Calculated properties

We ran DFT-HSE06 on monoclinic (P21/c) HfO2 with In on 18.8% of the cation sites and compensating vacancies on 4.69% of the O sites (stress-free, one quasi-random Hf26In6O61 cell) and found that its direction-averaged clamped-strain static permittivity is 15.9, its lowest eigenvalue of the clamped static dielectric tensor is 13.7, its intermediate principal static dielectric constant (strain-clamped) is 16.5 and its largest eigenvalue of the static dielectric tensor at fixed strain is 17.5.
We ran DFT (LDA) on Ti-doped m-ZrO2 (P21/c), 12.5 cat% Ti (stress-free, one quasi-random Zr28Ti4O64 cell) and found that its direction-averaged clamped-strain static permittivity is 21.7, its lowest eigenvalue of the clamped static dielectric tensor is 16.9, its intermediate principal static dielectric constant (strain-clamped) is 23.0 and its largest eigenvalue of the static dielectric tensor at fixed strain is 25.1.
When rutile TiO2 with 1 Lu for Ti and 1 F for O in 8 formula units (lowest arrangement found, stress-free, space group Imm2, the ideal rutile cell's axes a ≤ b, single domain at 0 K and fixed strain) is calculated with r²SCAN+rVV10 with PBEsol's Born charges and ε∞ (remark: this method missed its lab check; undoped rutile TiO2 comes out much too soft), the avg. static dielectric constant κ is 90.5, the static dielectric constant along a is 94.9, the static dielectric tensor component ε_bb is 94.9 and the ε_c(0) is 81.7.
When HfO2 with the monoclinic P21/c structure, La acceptors on 12.5% of the cation sublattice, O-site vacancies (3.12%) providing charge compensation (stress-free, one quasi-random Hf28La4O62 cell) is calculated with DFT-r2SCAN, the direction-averaged clamped-strain static permittivity is 19.0, the lowest eigenvalue of the clamped static dielectric tensor is 16.4, the intermediate principal static dielectric constant (strain-clamped) is 19.4 and the largest eigenvalue of the static dielectric tensor at fixed strain is 21.2.